amorphous In-Ga-Zn oxide (In:Ga:Zn = 3:1:2), In atom (neighbours O at 2.14, 2.17, 2.17, 2.21, 2.28 and 2.45 Å; nearest metal Zn at 3.16 Å), defect-free, quenched sample 2 by r2SCAN (remark: not checked against measurements; a learned potential made the glass) => initial-state In 1s binding-energy shift (relative to its element's mean in the defect-free film) 0.20 eV
isolated Si⁰–Rb⁰ atom pair, pair energy minus the sum of the isolated-atom energies, lowest state found by scalar-relativistic r2SCAN (remark: not checked against measurements) => interaction energy (1.8 Å apart) 5.493 eV, interaction energy (2 Å apart) 2.592 eV, interaction energy (2.2 Å apart) 1.039 eV, interaction energy (2.4 Å apart) -0.312 eV, interaction energy (2.6 Å apart) -1.116 eV
amorphous InGaZnO4 (a-InGaZnO4), O atom (bonded to 1 In, 2 Ga and 1 Zn; 2.71 Å from the defect) at an O vacancy (charge 0; the missing O was bonded to 3 In and 1 Ga; nearest metals Ga at 1.8 Å, In at 2.0 Å, In at 2.3 Å, In at 2.6 Å and Ga at 3.6 Å) by r2SCAN (remark: such values missed their lab check; a learned potential made the glass; it may ionize in a larger cell) => quadrupole coupling C_Q of ¹⁷O -1.90 MHz, field-gradient asymmetry η 0.62
α-cristobalite SiO2(101) with 4.9 single silanols per nm², band of the skeletal bend at CH bonded to two C (mixed with the C-C stretch of CH bonded to two C; skeletal bend at C bonded to two C and Si; the higher in wavenumber of 2 such; one mode per cell) at the reacting site after the step O-H* + SiPh(OMe)3 → O-SiPh(OMe)2* + MeOH, 1.6 nm² cell by r2SCAN+rVV10 (remark: such values missed their lab check in r2SCAN+rVV10; the product may have lower forms) => harmonic wavenumber 1016 cm-1, harmonic wavenumber with D in place of H 974 cm-1
zinc-blende Si0.5Ge0.5, Se at the Si position (SeSi), ordered compound, not a random alloy, M_tot(q = +1) = 1 μB, M_tot(q = 0) = 0 μB by r2SCAN (remark: such values missed their lab check) => relaxation energy (charge +1, from the geometry of charge 0) 0.02 eV, Huang Rhys factor (charge +1, from the geometry of charge 0) 0.84, effective phonon energy (charge +1, along the +1/0 configuration coordinate) 27 meV, relaxation energy (charge 0, from the geometry of charge +1) 0.02 eV, Huang Rhys factor (charge 0, from the geometry of charge +1) 0.83, effective phonon energy (charge 0, along the +1/0 configuration coordinate) 27 meV
tetragonal hafnium silicate (HfSiO4) (I4_1/amd), Y at the Hf position (YHf) by r2SCAN with HSE06 band edges + a polaron self-interaction correction (remark: such peaks were too low in GaN; this method missed its lab check on levels) => emission peak if radiative (electron capture at charge 0) 5.29 eV
amorphous Al2O3 with 7.2×10¹⁴ OH/cm², reaction O-H* + MoO2Cl2 → O-MoO2Cl* + HCl at a full inhibitor layer of phenol (bound by phenol + OH* → C6H5O* + H2O; 3.6 per nm²), less one molecule per cell,, 1.11 nm² surface unit cell by optB88-vdW//r2SCAN+rVV10 (remark: not checked against measurements; one patch of a glass that a learned potential made; the slab has a lower form) => transition-state energy (relative to the separated reactants) -0.20 eV, activation barrier (from the adsorbed state) 1.05 eV, reaction energy (from the separated reactants to the adsorbed products) -0.60 eV, reaction energy (from the separated reactants to the separated products) -0.17 eV
orthorhombic ReAl6 (Cmcm), Re antisite on the Al site (ReAl), Al sublattice, 8g sites by PBEsol + defect scattering theory (remark: not checked against measurements; only the initial slope, as a whole at.% may add far less) => residual resistivity in the dilute limit (averaged over directions) 110 μΩ cm per at.%
La-doped wurtzite Al0.67Sc0.33N with La on 8.33% of cation sites, (0001) film biaxially strained by -1%, one Al28Sc16La4N48 SQS, P reversal in 48 f.u., lowest path found, path unconstrained by PBEsol (remark: not checked against measurements) => switching barrier 59.5 meV per formula unit
SiH3Cl* dissociation to SiH2Cl* and H* on Mo/Si-terminated t-MoSi2(110) by optB88-vdW//rev-vdW-DF2 (remark: the same calculation in rev-vdW-DF2 missed its lab check; it probably has a faster way to split) => activation barrier from the adsorbed reactant 0.23 eV, energy of the transition state relative to the gas-phase reactant -1.29 eV
gaseous WOF⁻, triplet, anion of: fluorooxotungsten by r2SCAN-D4//ωB97X-D3(BJ) (remark: the singlet is spin-contaminated, so the true gap is probably about twice this; a ground state's spin is unsure) => electronic energy of the singlet relative to the triplet -0.08 eV
gas-phase dissociative electron attachment e⁻ + SnH2Et2 → SnH2Et + C2H5⁻ by PBE0-D3(BJ)//ωB97X-D3(BJ) (remark: not checked against measurements) => thermochemical threshold energy at 0 K 3.01 eV
Li2RhGa (F-43m), r2SCAN structure by HSE06 => ballistic conductance per area (across the (001) plane) 0.819 ×10¹⁵ S/m², ballistic conductance per area (across the (110) plane) 0.770 ×10¹⁵ S/m², ballistic conductance per area (across the (111) plane) 0.774 ×10¹⁵ S/m²
Cl-terminated Si(001)-(2×1), reaction SiCl2(g) + Cl* → SiCl3* (insertion in a surface bond) at a surface Si atom, surface cell area 2.36 nm² by rev-vdW-DF2//r2SCAN+rVV10 (remark: not checked against measurements) => activation barrier (from the adsorbed state) 0.37 eV, transition-state energy (relative to the separated reactants) 0.11 eV, reverse barrier 1.42 eV, overall barrier (largest rise from any state to a later one) 0.37 eV
In 4-atom cluster on the bare (001) face of tetragonal W2N (β-Mo2N-type), unreacted with the surface by RPBE (remark: the same calculation in r2SCAN+rVV10 missed its lab check; the surface is metastable, as it has a lower form) => energy of the heaped or upright form less the flat-lying form 0.50 eV
gas-phase dissociation GeMe3(NMe2) → GeMe3 + NMe2 by r2SCAN-D4//ωB97X-D3(BJ) (remark: not checked against measurements) => bond dissociation energy at 0 K 2.94 eV